First-principles data

Cu2GaAlO4 in P-3m1 | WC | energy of formation -1.72 eV/atom
WNbS2Te2, sheet | MACE-MPA-0 (machine-learned potential) | energy of formation -0.57 eV/atom
KAu3O2 in P-3m1 | MS2 (remark: doubtful: it includes the strain energy of another functional's geometry) | energy of formation -0.16 eV/atom
Ge2Ga2S5 in P-3m1 | MACE-MPA-0 (machine-learned potential) (remark: doubtful: it includes the strain energy of another functional's geometry) | energy of formation -0.37 eV/atom